Computed values

1. Zr₂HfS₃Se₃ (space group R3, #146), -1.5% uniaxial strain parallel to [11-20]: MS1 theoretical energy band gap 0.77 eV
2. ZrTaCoNi3 (space group Cm), Cm order with 33% unlike pairs: DFT-r2SCAN mass density 10.68 g/cc, average nearest-neighbor distance ⟨dNN⟩ 2.490 Å, unit-cell parameter a 8.345 Å, lattice parameter b 4.823 Å, c-axis lattice parameter 8.324 Å, angle between the a and c axes of the conventional cell 109.7 deg
3. NbVBr6 (space group Fm-3m): DFT (LDA) D(E) averaged from about 0.2 eV below to about 0.2 eV above EF 0.789 states/eV per atom, electron spin polarization in an energy window around EF -13.89 %, maximum site-projected spin moment 2.262 Bohr magnetons
4. C₂₂H₁₂S₂ (space group P1, #1): r2SCAN0 theoretical Eg (direct) 2.475 eV